Simulation summary

Crystal & Case & Theory & Remark & Result \\
\hline
bare monoclinic HfO2(001) & surface Hf atom (bonded to 5 O, and to O of the adsorbate; 0.9 Å below the adsorbate-free surface's top heavy atom; one of 2 alike) beside reacted EtOH (split into C2H5O (on Hf) and H (on O)), coverage 0.95 per nm² & HSE06 ΔSCF on r2SCAN+rVV10 geometries & its lab check passed, but had no case like this; the surface is metastable, as it has a lower form; other products may be lower; less sure for a transition metal in a compound & core-level Hf 4f7/2 binding-energy shift (relative to the substrate's own line) 0.05 eV \\
α-cristobalite SiO2(101) with 4.9 single silanols per nm² & Hf atom (in C9H17HfN2O3; bonded to 2 N and 5 C, and to O of the surface) of the adsorbed product of the step O-Hf(C5H5)(NMe2)2* + O3 → O-Hf(C5H5)(NMe2)(NMeCH2-OOOH)* (earlier: HfCp(NMe2)3 binds at O-H and loses NMe2 as HNMe2), coverage 0.61 per nm² & HSE06 ΔSCF on r2SCAN+rVV10 geometries & not checked against measurements; the product may have lower forms; less sure for a transition metal in a compound & core-level Hf 4f7/2 binding-energy shift (relative to Hf bonded to 3 N and 5 C in gaseous HfCp(NMe2)3) 1.21 eV \\